crystal & space group & system & theory & remark & result \\
\hline
low quartz (SiO$_2$) & - & Ga at the Si position, 0 charge state, S = 1/2, symmetry close to C1 & r2SCAN on HSE06 geometries & HSE06, which gave the structure, may spread the hole too far & net spin on all the Ga atoms -0.01 electrons; net spin on all the O atoms 1.02 electrons; net spin on all the Si atoms -0.01 electrons \\
InGaZnO$_4$ & P2/m & Li at the Zn position, S = 1/2 center in charge state 0, symmetry close to C1, host with ordered rows of Ga and Zn & DD-PBE0 on HSE06 geometries & - & net spin on all the Ga atoms -0.01 electrons; net spin on all the In atoms 0.00 electrons; net spin on all the Li atoms -0.01 electrons; net spin on all the O atoms 1.02 electrons; net spin on all the Zn atoms 0.00 electrons \\
wurtzite GaN & P63mc & interstitial H next to interstitial N, charge +1, spin 1/2, about C1 symmetry & DD-PBE0 on HSE06 geometries & - & net spin on all the Ga atoms 0.05 electrons; net spin on all the H atoms 0.01 electrons; net spin on all the N atoms 0.94 electrons \\
β-Ga2O3 & C2/m & Ni on Ga's site, charge -1, spin 1, on the Ga site with 6 O at a mean 2.00 Å, about Cs symmetry & DD-PBE0 on HSE06 geometries & - & net spin on all the Ga atoms 0.01 electrons; net spin on all the Ni atoms 1.75 electrons; net spin on all the O atoms 0.24 electrons \\
GaP & - & gallium–phosphorus divacancy, q = -1, S = 1/2, approximate Cs symmetry & HSE06 & this charge is never the stable one & net spin on all the Ga atoms 0.75 electrons; net spin on all the P atoms 0.25 electrons \\
diamond cubic Si & Fd-3m & Ga on Si's site next to Sn on Si's site, charge 0, spin 1/2, about C3v symmetry & DD-PBE0 on HSE06 geometries & probably depends on the cell's size & net spin on all the Ga atoms 0.11 electrons; net spin on all the Si atoms 0.75 electrons; net spin on all the Sn atoms 0.15 electrons \\